DFT results

r²SCAN run on As dangling bond (backed by two Ga and one Al) with added NH2 near the interface of Al2O3 on As-terminated GaAs(001), in GaAs, 1.0 Å from the lower As-terminated GaAs(001)/Al2O3 interface (no. 2) (remark: one site in one model; one charge is only metastable; a lower structure may be missing; the passivant also bonds to other atoms; includes a wider rearrangement of the stack; the same calculation in HSE06 missed its lab check) finished: transition level above valence band of GaAs (+1/0) = -1.78 eV
HSE06 run on V_As near the Al0.25Ga0.75As/GaAs(001) interface, with the Al0.25Ga0.75As pseudomorphic, depth 0.7 Å in GaAs from interface 1, 4 Ga nearest neighbours (remark: one site in one model; one charge is only metastable; this method missed its lab check) finished: transition level above valence band of GaAs (+3/+1) = -0.08 eV, transition level below conduction band of GaAs (+3/+1) = 1.33 eV, transition level above valence band of Al0.25Ga0.75As (+3/+1) = 0.06 eV, transition level below conduction band of Al0.25Ga0.75As (+3/+1) = 1.51 eV, transition level above valence band of GaAs (+2/+1) = -0.24 eV, transition level below conduction band of GaAs (+2/+1) = 1.49 eV
r²SCAN run on interfacial As dangling bond backed by three Ga, with Cl added, in HfO2/GaAs(110), 1.1 Å inside GaAs from its lower (110) interface with HfO2 (interface 2) (remark: one site in one model; one charge is only metastable; a lower structure may be missing; the passivant also bonds to other atoms; the passivant doesn't stay bonded at the defect; the defect moves or rebonds away from this site; a nearby site is lower; a lower state of another sort isn't counted; its depth differs with its charge; the same calculation in HSE06 missed its lab check) finished: transition level above valence band of GaAs (0/-1) = -0.54 eV
HISS run on H_i near the interface of In0.5Ga0.5P grown pseudomorphically on GaAs(001), in In0.5Ga0.5P, 5.3 Å from interface 1, +1 charge state attached to 1 P, -1 charge state attached to 1 Ga (remark: one site in one model; a metastable level in HSE06; its depth differs with its charge; the same calculation in HSE06 missed its lab check) finished: transition level above valence band of GaAs (+1/0) = 1.48 eV, transition level above valence band of GaAs (0/-1) = 0.69 eV